First-principles data

A sheet of PTeAsSe2 (+1.5% uniaxial strain in its plane, at right angles to a shortest lattice vector) was studied in LAK (remark: doubtful), where its electron affinity (EA) equals 4.5 eV.

Within PBEsol, a 2D sheet of HfSe4Zr (+1% biaxial strain in its plane) is found to have an electron affinity (EA) of 5.1 eV.

Within r2SCAN, a 2D sheet of GaInSe2 (+1.5% biaxial strain in its plane) (remark: doubtful) is found to have an electron affinity (EA) of 4.5 eV.

A 2D sheet of GeS4Sb2 was studied in r²SCAN+rVV10 (remark: doubtful), where its electron affinity (EA) equals 4.8 eV.

Within PW91, a sheet of HfPt2SSe5 (+2% uniaxial strain along a shortest lattice vector, other dimensions held) (remark: doubtful) is found to have an electron affinity (EA) of 4.8 eV.

Within HSE06@PBE, a 2D sheet of Be2OSe6Sn is found to have an electron affinity (EA) of 4.2 eV.

Within PBE+D3, a 2D sheet of Al2SSe (+0.75% biaxial strain in its plane) is found to have an electron affinity (EA) of 4.0 eV.

Within r2SCAN, a 2D sheet of BrClIn2 (remark: doubtful) is found to have an electron affinity (EA) of 2.5 eV.

A sheet of BiSbSeTe2 was studied in revTPSS (remark: doubtful), where its electron affinity (EA) equals 4.5 eV.

Within revPBE, a sheet of BiAsSe2Te is found to have an electron affinity (EA) of 4.5 eV.

A 2D sheet of hafnium diselenide (HfSe2) was studied in PW91, where its electron affinity (EA) equals 5.0 eV.

A sheet of CrSBr (+2.4% uniaxial strain in its plane, at right angles to a shortest lattice vector, other dimensions held) was studied in PBEsol+U, where its electron affinity (EA) equals 6.1 eV.

A 2D sheet of BiSbSe3 was studied in PBE (remark: doubtful), where its electron affinity (EA) equals 5.0 eV.

Within HSE06, a 2D sheet of BrINbO is found to have an electron affinity (EA) of 4.1 eV.

A 2D sheet of GeSSe7Sn3 was studied in HSE06 (remark: doubtful), where its electron affinity (EA) equals 5.3 eV.

A 2D sheet of S4SnTi was studied in HSE06, where its electron affinity (EA) equals 6.2 eV.